Simulation summary

According to r²SCAN, the cubic InLi2Pt (100) surface (No. 216) (terminated by half a layer of LiIn, with LiPt beneath) has a change in distance of the outermost Li atoms from the slab midplane on relaxation of -0.07 Å and a change in distance of the outermost In atoms from the slab midplane on relaxation of -0.24 Å.

According to r²SCAN, the tetragonal La5Sn3 (211) surface (No. 140) (La-terminated, with La and La beneath) has a μ_loc (topmost La atoms) of 0.42 μB.

According to r²SCAN, an isolated Sb impurity in hexagonal close-packed Al (remark: it replaces Al) has an enthalpy of solution from the pure element of 1.26 eV, a ΔV of 12.4 Å³ per solute atom and a maximum binding energy between the solute and a neighbouring vacancy of 0.31 eV.

According to r²SCAN, an isolated Zr impurity in tetragonal GeSn3 (No. 115) (remark: it replaces Sn) has an enthalpy of dissolution per solute atom at saturation of 2.93 eV and a ΔV of 1.0 Å³ per solute atom.

At the r²SCAN level, the o-N4Zr3 (001) surface (N-terminated, with N, Zr and Zr beneath, from the bulk band edges) shows an E_vac − E_CBM of 4.14 eV.

At the HSE06 level, a S–C defect pair (S(C)–C(i)) in cubic C (No. 227) shows an E_bind (Fermi energy at the valence band edge, isolated defects minus complex) of -0.07 eV.

At the r²SCAN level, the monoclinic Ba3N7P3 (100) surface (No. 13) (terminated by half a layer of Ba, with N beneath) shows a surface energy per unit area of 0.95 J/m².

According to r²SCAN, the orthorhombic AgSe2Y (010) surface (No. 19) (Se-terminated, with Se and YAg beneath, from the bulk band edges) has an ionization potential of 5.98 eV.

According to r²SCAN, the (101) surface of Mn2RuSn (I-4m2) (ending in Mn over Ru and, on the other side, ending in Mn over Sn) has an average surface energy of 1.63 J/m² and an average isotropic surface stress (positive = tensile) of -0.4 N/m.

At the HSE06 level, an Al-for-Mg substitution in cubic Mg3Se4Zn (No. 215) shows a (+1/0) donor level above the valence band of 3.20 eV and a (+1/0) donor level below the conduction band of 0.05 eV.

At the r²SCAN level, an isolated Fe impurity in rhombohedral Al12Eu2Mn5 (No. 166) (remark: it replaces Mn) shows an enthalpy of dissolution per solute atom at saturation of 0.23 eV, a ΔV of -3.3 Å³ per solute atom and an impurity moment μ_imp of 2.0 μB.

At the r²SCAN level, the monoclinic CuSe2Y (201) surface (No. 12) (CuSe-terminated, with Y beneath, from the bulk band edges) shows an ionization potential of 4.65 eV.